We ran r²SCAN on C at the coincidence interface of Ru(0001) with TiN(001) (most stable interstitial site, one solute atom per 1.01 nm², matched at 16:11 surface cells, rotated by 4.3°, TiN strained by 3.1% and -0.2%) (remark: not checked against measurements; an idealized interface, with no sites tried inside the TiN) and found that its segregation energy from an interstitial site in bulk Ru (negative if bound) is -0.91 eV.
We ran r²SCAN on H in hcp Ru at the symmetric tilt grain boundary with boundary plane (101̄2) and rotation axis [12̄10] (one solute atom per 0.69 nm²) (remark: this method missed its lab check) and found that its segregation energy from an interstitial site in bulk Ru (negative if bound) (most stable site) is -0.09 eV.
We ran RPBE on H at the coincidence interface of Ru(0001) with β-Si3N4(0001) (one solute atom per 1.58 nm², matched at 25:3 surface cells, rotated by 30°, Si3N4 strained by 2.6% and 2.6%) (remark: not checked against measurements; an idealized interface, with no sites tried inside the Si3N4) and found that its segregation energy from an interstitial site in bulk Ru (negative if bound) (most stable site) is -0.62 eV.
We ran r²SCAN on C at the coincidence-site-lattice interface Ru(0001)/bcc Ta(110) (one solute atom per 0.76 nm², matched at 6:5 surface cells, rotated by 19.5°, Ta strained by 0.2% and -1.8%) (remark: not checked against measurements; an idealized interface, with no sites tried inside the Ta) and found that its segregation energy from an interstitial site in bulk Ru (negative if bound) (most stable site) is -1.82 eV.